compound & space group & case & functional & remark & result & lab value \\
\hline
alpha′-Ag3In & Pm-3m & - & AM05 & - & VRH Poisson's ratio 0.372; speed of sound (longitudinal, polycrystalline) 3.627 km/s; transverse wave speed c_T in a polycrystalline solid 1.636 km/s; θ_D^el 209.1 K & - \\
In2GaAlN4 & Cm & - & DFT-r2SCAN & - & volume 13.0 Å³/atom & - \\
Sc2SeTe2 & - & sheet, -2.4% uniaxial strain in its plane, at right angles to a shortest lattice vector & DFT-PBEsol & doubtful & CBM depth below vacuum 4.82 eV & - \\
Sn3SSe5 & P3m1, trigonal & - & rev-vdW-DF2 & - & conduction-band effective mass 0.28 m₀ & - \\
Sr3ZrTi2O9 & P-3m1, trigonal & -0.75% equibiaxial strain in (11-20) & DFT-PBEsol & - & conduction-band effective mass 0.57 m₀ & - \\
In3P2As & P3m1, trigonal & - & GFN1-xTB (tight binding) & - & elastic constant C44 17.88 GPa & - \\
GaTaC2 & P63mc, hexagonal & - & rSCAN & - & hole effective mass m_h* harmonically averaged over directions 0.979 m₀ & - \\
Au5Cu3Sn8 & C2/m, monoclinic & +0.75% equibiaxial strain in (001) & DFT-PBE & - & volume 22.2 Å³/atom & - \\
Li4SnH4 & I4/m, tetragonal & - & DFT-PBEsol & doubtful & mean nearest-neighbour distance 1.964 Å; lattice parameter c 3.778 Å & - \\
Laves phase KBi2 & - & - & r2SCAN+rVV10 & - & formation enthalpy -0.33 eV per atom & - \\
ScZnInO4 & R3m, rhombohedral & - & DFT (LDA) & - & lowest zone-center optical phonon frequency (negative if imaginary) 80.80 1/cm & - \\
hexagonal Sm2O3 & P-3m1, trigonal & - & DFT (LDA) & - & computed E_g 0.00 eV & Sm2O3 (cubic, Ia-3): band gap = 5.0 eV \\